{"compound": "SrAlInSnO6", "space_group": "R3", "system": "+1% biaxial strain in the (11-20) plane", "method": "r2SCAN", "static dielectric constant κ": 9}
{"compound": "monoclinic ordered Ga₀.₂Sc₀.₄Al₀.₄N", "space_group": "C2, no. 5", "method": "PBEsol", "static dielectric constant κ": 11}